Within HISS, a near-interfacial Si DB (back bonds to 2 O and 1 Si) in the SiO$_2$/Si$_{0.75}$Ge$_{0.25}$(110) structure with Si$_{0.75}$Ge$_{0.25}$ constrained in-plane to the Si lattice (1.4 Å into the amorphous SiO2 from interface 1, total charge 0, reaction: Si-H + HF → Si-F + H2) (remark: one path at one site in one model; not checked against measurements) is found to have an E$_a$,fwd of 1.66 eV.